[DFT-r2SCAN] BeIr₃Si₂ (space group #164), (0001) surface plane: surface formation energy = 0.12 J/m2
[DFT-r2SCAN] Rh₂ZrMg (space group #194), (101̄0) surface plane: surface formation energy = 1.65 J/m2
[DFT-r2SCAN] RhBa₂H₆ (space group #139), (112) surface plane: surface formation energy = 0.47 J/m2
[DFT-r2SCAN] Cu₅RhCa₆As₆ (space group #189), (101̄2) surface plane: surface formation energy = 1.03 J/m2